Computed values

- AuCu₂In₄ (#12): mBEEF density of states within about 0.2 eV of the Fermi energy 0.360 states/eV per atom
- Ca₃Pt₈In (#8), Na_Ca (next to 4 Ca and 12 Pt), substituted fraction x = 1/9: r2SCAN meta-GGA substitutional energy 1.43 eV
- Pd5Al3 (P63/mcm), neutral Al vacancy, 32-atom cell: r2SCAN meta-GGA density of states within about 0.4 eV of the Fermi energy 0.365 states/eV per atom
- ZrCrB (#129), neutral V_Zr, simulation box of 24 atoms: DFT-LDA (remark: doubtful) total magnetic moment per cell 0.000 μ_B
- Y₂SnC (#194), (10-10) face, 12.4 Å thin film: GGA-PBEsol workfunction 3.26 eV
- ordered Ga₀.₈₇₅Al₀.₁₂₅As (#42), Sn_Ga (site 1 of 3), substituted fraction x = 1/21: r2SCAN meta-GGA unit-cell parameter a 8.060 Å, b lattice parameter 16.14 Å, c-axis lattice parameter 11.41 Å, doped-site bond distance d_avg, averaged over the 4 nearest neighbours 2.617 Å, change in average atomic volume 1.934 %
- CrRh₂ (#141), (001) face, 11.3 Å thin film: GGA-PBEsol surface energy per unit area 2.97 J/m^2
- NaMoTl2F6 (Fm-3m), Ge substituting for Tl, 1 in 8: PBEsol+DMFT maximum long-time d-shell magnetic moment in the paramagnetic phase 2.858 μ_B, max. instantaneous d moment 2.951 μ_B
- Nb₆SnWS₁₆ (#6): MS-PBEl calculated energy gap 0.00 eV
- diyttrium trisulfide (#62), (010) face, 5.7 Å thin film: HSE06 hybrid DFT electron affinity 3.47 eV
- SrAuAs (I41md), (110) surface, 4.6 Å film: GGA-PBEsol electron affinity 3.55 eV
- Mg₃NiIn₃Ge₂ (#157), neutral Ge_Mg, 27-atom cell, chemical potentials of the pure elements: HSE06 hybrid DFT (remark: doubtful: it includes the strain energy of another functional's geometry) formation energy 1.03 eV
- CaY₂O₂ (#139), (100) face, 3.9 Å thin film: GGA-PBEsol workfunction 2.82 eV
- MgNi₄As₂ (#136), (001) face, 5.5 Å thin film: r2SCAN meta-GGA density of states within about 0.2 eV of the Fermi energy 0.831 states/eV per atom
- OsOCl₂ (#71), isolated sheet, 3 monolayers: rev-vdW-DF2 cleavage energy E_cl 0.31 J/m^2
- ordered Mg₀.₂₅Cd₀.₅Zn₀.₂₅S (#160), (11-20) face, 4.0 Å thin film: HSE06 hybrid DFT average nearest-neighbor distance 2.359 Å, film thickness (nucleus to nucleus) 2.436 Å, shortest interatomic contact 2.233 Å
- SnHf₂MoS₈ (#12), neutral V_S (next to 2 Hf and 1 Sn), 24-atom cell, chemical potentials of the pure elements: r²SCAN+SOC (remark: doubtful: it includes the strain energy of another functional's geometry) formation energy 2.14 eV
- Au₅Ag₂Al (#55), (100) face, 11.2 Å thin film: HSE06 hybrid DFT (remark: doubtful: it includes the strain energy of another functional's geometry) surface energy per unit area 0.95 J/m^2
- YHBrI, neutral V_Br in a sheet, 36-atom cell, chemical potentials of the pure elements: MACE-MPA-0 (machine-learned potential) formation energy 3.35 eV
- HfTiNbPd (P4mm): HSE06 hybrid DFT (remark: doubtful: it includes the strain energy of another functional's geometry) formation energy per atom -0.35 eV per atom
- PtAuGa₂ (#26), (110) face, 9.3 Å thin film: GGA-PBEsol surface energy per unit area 1.13 J/m^2
- Mg₄Ga₂BiSbN₈ (#6): optB88-vdW (remark: doubtful: it includes the strain energy of another functional's geometry) Mg₂GaSbN₄–Mg₂GaBiN₄ mixing energy (Pmc21 endmembers as reference) 1.801 meV atom⁻¹
- ilmenite-type nickel titanium trioxide, Lu_Ti, substituted fraction x = 1/8: GGA-PBEsol (remark: not the ground state) total magnetic moment per cell 15 μ_B, highest spin magnetic moment among all atomic sites 1.490 μ_B
- NaAg₂Bi₃ZrS₈ (#12): HSE06 hybrid DFT mean separation ⟨d⟩ between silver and its 6 closest neighbors 2.826 Å, mean separation ⟨d⟩ between sodium and its 6 closest neighbors 2.849 Å
- HfRhNiSn (#216), (110) face, 9.0 Å thin film: r²SCAN+rVV10 workfunction 4.24 eV
- Al₂B₄AsP₃Sb₂ (#8): revTPSS (remark: doubtful: it includes the strain energy of another functional's geometry) formation energy per atom 0.04 eV per atom
- B2 TiRu (#221), Fe_Ru, substituted fraction x = 1/16: GGA-PBEsol density of states within about 0.4 eV of the Fermi energy 0.308 states/eV per atom
- CaSc₄Ga₅ (#123): GGA-PBEsol B_0 72 GPa
- La₂PdAs (#63), (001) face, 6.5 Å thin film: HSEsol (remark: doubtful: it includes the strain energy of another functional's geometry) surface energy per unit area 1.19 J/m^2
- Rh₄Cu₅ (#139): rev-vdW-DF2 density of states within about 0.4 eV of the Fermi energy 1.097 states/eV per atom
- Pt₄Ni₅ (#12), (110) face, 10.0 Å thin film: HSE06 hybrid DFT (remark: doubtful: it includes the strain energy of another functional's geometry) surface energy per unit area 1.70 J/m^2
- HfMnO₄ (#13), (010) face, 5.1 Å thin film: r2SCAN meta-GGA (remark: not the ground state) IP 7.38 eV